formula, case, theory, remark, ⁷¹Ga quadrupole coupling constant (C_Q) [MHz]
amorphous InGaZnO₄ (a-InGaZnO₄), "Ga atom (bonded to 4 O at 1.82 to 1.87 Å) (the lower in coupling of 2 such), pristine structure from quench run 7", r2SCAN with semicore states, such values missed their lab check; a learned potential made the glass, 8.0